Calculated properties

- Mo(110) with half a monolayer of O adsorbed at three-fold hollows in a (2×1) pattern, surface Mo atom (bonded to 2 O and 10 Mo, and to O of the adsorbate; 1.1 Å below the adsorbate-free surface's top heavy atom) beside intact adsorbed iPrOH, coverage 0.89 per nm²: r2SCAN on r2SCAN+rVV10 geometries Bader charge of Mo (ground state) 0.71 e, Bader charge of Mo (with the core hole, counting its charge) 0.25 e